DFT (PBEsol) gives SmRh2Ge2 (I4/mmm) a DOS near EF (about ±0.2 eV) of 1.974 states/eV per atom, a spin polarisation near the Fermi level of 81.32 % and a maximum site-projected spin moment of 5.585 Bohr magnetons.